First-principles data

rev-vdW-DF2 predicts that the ZrSSe-on-ZrS2 bilayer, AbC AbC stacked, with the ZrSSe layer ordered S-Zr-Se upward (registry given bottom first, anions in caps, strained to a shared lattice constant a) (remark: not checked against measurements) has a valence band maximum relative to the vacuum above of -5.953 eV and a conduction band minimum relative to the vacuum above of -5.498 eV.